Simulation summary

clean Si(100)-p(2×2) with buckled dimers, C atom (bonded to H and 2 C; one of 3 alike) of intact adsorbed phenol, adsorption density 0.85 nm⁻² | r2SCAN+rVV10 | internuclear distance of the carbon-hydrogen bond 1.08 Å | minimum C–C bond length 1.34 Å | maximum C–C bond length 1.50 Å | vertical offset Δz from the highest non-H atom of the pre-adsorption surface 2.2 Å
AlN(10-10), with one NH2 on each top Al and one H on each top N, C atom (in C2H5Zn; bonded to 2 H, C and Zn) of the adsorbed product of the step N-H* + ZnEt2 → N-ZnEt* + C2H6, coverage 1.08 per nm² | r2SCAN+rVV10 (remark: the product may have lower forms) | internuclear distance of the carbon-hydrogen bond 1.10 Å | d(C–C) 1.53 Å | internuclear distance of the carbon-zinc bond 1.96 Å | vertical offset Δz from the highest non-H atom of the pre-adsorption surface 1.9 Å
amorphous InGaZnO4 surface with OH at an areal density of 6.9 nm⁻², C atom (in C8H23N2Si; bonded to 3 H and C; one of 4 alike) of reacted SiH2(NEt2)2 (turned into C8H23N2Si (with H from the slab, on Ga and O)), adsorption density 0.43 nm⁻² | r2SCAN+rVV10 (remark: one small patch, and a learned potential made the glass; the surface is metastable, as it has a lower form; other products may be lower) | internuclear distance of the carbon-hydrogen bond 1.09 Å | d(C–C) 1.52 Å | vertical offset Δz from the highest non-H atom of the pre-adsorption surface 1.5 Å
bare TiSi2 (001) substrate (C54 phase), C atom (bonded to 3 H and C; one of 4 alike) of intact adsorbed Si(OEt)4, adsorption density 0.64 nm⁻² | r2SCAN+rVV10 (remark: the thin slab distorts; the surface is metastable, as it has a lower form) | internuclear distance of the carbon-hydrogen bond 1.09 Å | d(C–C) 1.51 Å | vertical offset Δz from the highest non-H atom of the pre-adsorption surface 3.6 Å
clean (110) surface of tungsten, C atom (in CH3; bonded to 3 H, and to 3 W of the surface; one of 2 alike) of the adsorbed product of the step AlMe2* → AlMe* + Me* (earlier: AlMe3 monomer dissociates at its bond to Me), adsorption density 0.88 nm⁻² | r2SCAN+rVV10 (remark: the product may have lower forms) | internuclear distance of the carbon-hydrogen bond 1.12 Å | d_min(C_ads–W_surf) 2.27 Å | longest C–W(surf) bond length 2.43 Å | vertical offset Δz from the highest non-H atom of the pre-adsorption surface 1.7 Å
bare h-La2O3(0001), C atom (bonded to 3 H and C; one of 2 alike) of intact adsorbed acetylacetone (enol), adsorption density 0.83 nm⁻² | r2SCAN+rVV10 (remark: at best metastable, as a reacted form is lower) | internuclear distance of the carbon-hydrogen bond 1.09 Å | d(C–C) 1.52 Å | vertical offset Δz from the highest non-H atom of the pre-adsorption surface 2.7 Å
clean (110) surface of molybdenum, C atom (bonded to H and 2 C, and to 2 Mo of the surface; one of 3 alike) of intact adsorbed MgCp2, adsorption density 0.89 nm⁻² | r2SCAN+rVV10 (remark: partly dissociated, with a bond stretched by over 18%) | internuclear distance of the carbon-hydrogen bond 1.09 Å | minimum C–C bond length 1.48 Å | maximum C–C bond length 1.50 Å | d_min(C_ads–Mo_surf) 2.30 Å | longest C–Mo(surf) bond length 2.56 Å | vertical offset Δz from the highest non-H atom of the pre-adsorption surface 2.1 Å
hydroxylated (0001) surface of α-Al2O3 with a bridging OH density of 15.3 nm⁻², C atom (in a molecule with no bond to the surface; bonded to 3 H and Si; one of 3 alike) of intact adsorbed SiMe3(NMe2), adsorption density 0.73 nm⁻² | r2SCAN+rVV10 | internuclear distance of the carbon-hydrogen bond 1.09 Å | internuclear distance of the carbon-silicon bond 1.87 Å | vertical offset Δz from the highest non-H atom of the pre-adsorption surface 3.1 Å
uncovered (111) face of CoSi2 with a terminal silicon–cobalt–silicon trilayer, C atom (bonded to 3 H and Al) of intact adsorbed AlMeCl2, adsorption density 0.91 nm⁻² | r2SCAN+rVV10 (remark: at best metastable, as a reacted form is lower) | internuclear distance of the carbon-hydrogen bond 1.09 Å | internuclear distance of the carbon-aluminum bond 1.94 Å | vertical offset Δz from the highest non-H atom of the pre-adsorption surface 3.3 Å
trimethylsilylated α-cristobalite SiO2(101) (2.4 OSiMe3/nm², 2.4 OH/nm²), surface C atom (bonded to 3 H, and to Si of the adsorbate; 1.1 Å below the adsorbate-free surface's top heavy atom) beside reacted SiCl2 (turned into CH3Cl2Si (with CH3 from the slab, on Si)), adsorption density 0.61 nm⁻² | r2SCAN+rVV10 (remark: one of several forms of this termination; other products may be lower) | internuclear distance of the carbon-hydrogen bond 1.09 Å | C–Si bond length to the adsorbate 1.86 Å
hydroxylated monoclinic HfO2(-111) surface (2.3 terminal OH/nm², 2.3 bridging OH/nm²), C atom (in C4H11O3Si; bonded to 2 H, O and C; one of 2 alike) of the adsorbed product of the step O-Si(OEt)3* + H2O → O-Si(OH)(OEt)2* + EtOH (earlier: Si(OEt)4 binds at O-H and loses OEt as EtOH), adsorption density 0.76 nm⁻² | r2SCAN+rVV10 (remark: the product may have lower forms) | internuclear distance of the carbon-hydrogen bond 1.09 Å | internuclear distance of the carbon-oxygen bond 1.45 Å | d(C–C) 1.51 Å | vertical offset Δz from the highest non-H atom of the pre-adsorption surface 1.4 Å
hydroxylated m-ZrO2(-111) at a bridging OH coverage of 4.5 nm⁻², C atom (bonded to 3 H and C; one of 6 alike) of intact adsorbed SiH2(NHtBu)2, adsorption density 0.75 nm⁻² | r2SCAN+rVV10 (remark: a bond of the surface opens) | internuclear distance of the carbon-hydrogen bond 1.09 Å | d(C–C) 1.53 Å | vertical offset Δz from the highest non-H atom of the pre-adsorption surface 2.3 Å
hydroxylated β-Ga2O3(010) surface with 5.8 terminal and 5.8 bridging OH groups per nm², C atom (in C2H6Al; bonded to 3 H and Al; C-Al 2.00 Å) of the adsorbed product of the step O-H* + AlMe3 → O-AlMe2* + CH4, adsorption density 0.73 nm⁻² | r2SCAN+rVV10 (remark: the product may have lower forms) | internuclear distance of the carbon-hydrogen bond 1.10 Å | vertical offset Δz from the highest non-H atom of the pre-adsorption surface 1.5 Å
clean Ge(100)-p(2×2) with buckled dimers, C atom (bonded to H and 2 C; C-C 1.36 to 1.48 Å) of intact adsorbed Pt(MeCp)Me3, adsorption density 0.78 nm⁻² | r2SCAN+rVV10 (remark: partly dissociated, with a bond stretched by over 18%; at best metastable, as a reacted form is lower) | internuclear distance of the carbon-hydrogen bond 1.08 Å | vertical offset Δz from the highest non-H atom of the pre-adsorption surface 1.4 Å
clean (0001) surface of cobalt, C atom (in C6H14N; bonded to 3 H and C; one of 4 alike) of the adsorbed product of the step SiH3(NiPr2) → SiH3* + NiPr2*, adsorption density 1.19 nm⁻² | r2SCAN+rVV10 (remark: the product may have lower forms) | internuclear distance of the carbon-hydrogen bond 1.09 Å | d(C–C) 1.53 Å | vertical offset Δz from the highest non-H atom of the pre-adsorption surface 3.3 Å
(111) surface of platinum with 25% of its fcc hollows occupied by oxygen in a 2×2 superstructure, C atom (in C5H5; bonded to H and 2 C, and to Pt of the surface; one of 3 alike) of the adsorbed product of the step RuCp2 → Ru(C5H5)* + C5H5*, adsorption density 0.94 nm⁻² | r2SCAN+rVV10 (remark: the program warned about the relaxation's electronic state; the product may have lower forms) | internuclear distance of the carbon-hydrogen bond 1.10 Å | minimum C–C bond length 1.50 Å | maximum C–C bond length 1.51 Å | C(adsorbate)-Pt(surface) bond distance 2.08 Å | vertical offset Δz from the highest non-H atom of the pre-adsorption surface 0.9 Å
bare, unpassivated (110) NiAl, C atom (bonded to H and 2 C, and to Ni of the surface) of adsorbed MgCp2 (with a ligand detached from its metal), adsorption density 1.08 nm⁻² | r2SCAN+rVV10 (remark: partly dissociated, with a bond stretched by over 18%) | internuclear distance of the carbon-hydrogen bond 1.09 Å | minimum C–C bond length 1.43 Å | maximum C–C bond length 1.45 Å | C(adsorbate)-Ni(surface) bond distance 2.13 Å | vertical offset Δz from the highest non-H atom of the pre-adsorption surface 2.1 Å
clean (110) surface of tantalum, C atom (in C8H13Pt; bonded to H, 2 C and Pt, and to Ta of the surface) of reacted Pt(MeCp)Me3 (split into C8H13Pt (on Ta) and CH3 (on Ta)), adsorption density 0.81 nm⁻² | r2SCAN+rVV10 (remark: other products may be lower) | internuclear distance of the carbon-hydrogen bond 1.09 Å | minimum C–C bond length 1.47 Å | maximum C–C bond length 1.51 Å | internuclear distance of the carbon-platinum bond 2.14 Å | C(adsorbate)-Ta(surface) bond distance 2.83 Å | vertical offset Δz from the highest non-H atom of the pre-adsorption surface 2.8 Å
clean (0001) surface of titanium, C atom (in C3H7O; bonded to H, O and 2 C) of reacted iPrOH (split into C3H7O (on Ti) and H (on Ti)), adsorption density 0.84 nm⁻² | r2SCAN+rVV10 (remark: other products may be lower) | internuclear distance of the carbon-hydrogen bond 1.10 Å | internuclear distance of the carbon-oxygen bond 1.46 Å | d(C–C) 1.51 Å | vertical offset Δz from the highest non-H atom of the pre-adsorption surface 2.8 Å
clean Si0.5Ge0.5(100)-p(2×2) with buckled dimers, C atom (in C2H5; bonded to 2 H and C, and to Si of the surface) of reacted ZnEt2 (split into C2H5Zn (on Ge) and C2H5 (on Si)), adsorption density 0.82 nm⁻² | r2SCAN+rVV10 (remark: one random arrangement of the alloy; other products may be lower) | internuclear distance of the carbon-hydrogen bond 1.10 Å | d(C–C) 1.53 Å | C(adsorbate)-Si(surface) bond distance 1.89 Å | vertical offset Δz from the highest non-H atom of the pre-adsorption surface 1.4 Å
bare bixbyite In2O3(111), C atom (bonded to 2 H, N and C; C-N 1.48 Å, C-C 1.52 Å) of intact adsorbed Hf(NEtMe)4, coverage 0.56 per nm² | r2SCAN+rVV10 | internuclear distance of the carbon-hydrogen bond 1.10 Å | vertical offset Δz from the highest non-H atom of the pre-adsorption surface 1.7 Å
bare 4H-SiC(11-20), C atom (bonded to H and 2 C, and to Si of the surface; one of 2 alike) of intact adsorbed aniline, coverage 0.93 per nm² | r2SCAN+rVV10 | internuclear distance of the carbon-hydrogen bond 1.09 Å | minimum C–C bond length 1.50 Å | maximum C–C bond length 1.57 Å | C(adsorbate)-Si(surface) bond distance 1.91 Å | vertical offset Δz from the highest non-H atom of the pre-adsorption surface 1.5 Å
bare θ-TaN(0001), ending in Ta, C atom (in C2H3O; bonded to 3 H and C) of reacted acetic acid (split into C2H3O (on Ta), O (on Ta) and H (on Ta)), adsorption density 1.12 nm⁻² | r2SCAN+rVV10 (remark: the surface is metastable, as it has a lower form; other products may be lower) | internuclear distance of the carbon-hydrogen bond 1.09 Å | d(C–C) 1.50 Å | vertical offset Δz from the highest non-H atom of the pre-adsorption surface 2.9 Å
clean (100) surface of copper, C atom (in C6H16NSi; bonded to H, N and 2 C; one of 2 alike) of reacted SiH3(NiPr2) (split into C6H16NSi (on Cu) and H (on Cu)), adsorption density 0.99 nm⁻² | r2SCAN+rVV10 (remark: other products may be lower) | internuclear distance of the carbon-hydrogen bond 1.10 Å | internuclear distance of the carbon-nitrogen bond 1.47 Å | d(C–C) 1.52 Å | vertical offset Δz from the highest non-H atom of the pre-adsorption surface 3.4 Å